Calculated properties

A N dopant on an O site (2-fold site) in orthorhombic lead strontium niobium oxide PbSrNb2O6 [No. 65] (1 in 18) was studied in r2SCAN, where its ΔE_sub equals 2.03 eV.